{"formula": "lanthanum platinum arsenide LaPtAs", "sg": "P63/mmc", "case": "germanium substituting for arsenic, 1 in 12", "xc": "DFT-r2SCAN", "lattice constant a [Å]": 4.376, "lattice constant c [Å]": 16.33, "mean distance from the doped site to its 3 nearest neighbours [Å]": 2.503, "change in volume per atom [%]": 0.128}
{"formula": "CrHfAs2", "sg": "P-3m1", "case": "Sc substituting for Hf, 1 in 8", "xc": "DFT-r2SCAN", "lattice constant a [Å]": 3.718, "lattice constant c [Å]": 6.192, "mean distance from the doped site to its 8 nearest neighbours [Å]": 2.823, "change in volume per atom [%]": 0.232}
{"formula": "SiSe2 (silicon diselenide)", "sg": "P21/c", "case": "rhenium substituting for silicon (site 2 of 2), 1 in 8", "xc": "r2SCAN+D3(BJ)", "lattice constant a [Å]": 6.315, "lattice constant b [Å]": 16.98, "lattice constant c [Å]": 6.268, "mean distance from the doped site to its 4 nearest neighbours [Å]": 2.361, "change in volume per atom [%]": 1.139}
{"formula": "Ba2GeNAs", "sg": "P21/m", "xc": "DFT-HSE06", "lattice constant a [Å]": 7.064, "lattice constant b [Å]": 4.170, "lattice constant c [Å]": 9.645, "density [g/cm³]": 5.414, "mean distance to the nearest neighbour [Å]": 2.417, "β of the conventional cell [°]": 109.6}